[PET-OMat-S (machine-learned potential)] Sn2GeSeTe2 [P3m1], Bi_Se (next to 6 Sn), site fraction 1/6: substitution energy = 1.31 eV
[r2SCAN] MgTiIrGa intermetallic [F-43m], Ta_Ti, site fraction 1/16: substitution energy = 1.73 eV
[r2SCAN] La2Pt2Ge3 [P21/m], As substituting for Ge (3-fold site), 1 in 12: substitution energy = -0.43 eV
[HSE06] molybdenum telluride (Mo3Te4) [R-3], Cr_Mo, site fraction 1/12: substitution energy = 1.37 eV
[SevenNet-0 (machine-learned potential)] LaRhP [I41md], C substituting for P, 1 in 10: substitution energy = 2.67 eV
[PBEsol] IrRh5Al6 [C2/m], Zn substituting for Al (next to 2 Ir and 6 Rh), 1 in 18: substitution energy = 0.90 eV
[r²SCAN+rVV10] IrRh2Pt intermetallic [P4/mmm], Mn_Rh, site fraction 1/16: substitution energy = -1.09 eV
[HSE06] Sr3Nb4O12 [Im-3], Ta substituting for Nb, 1 in 8: substitution energy = -0.52 eV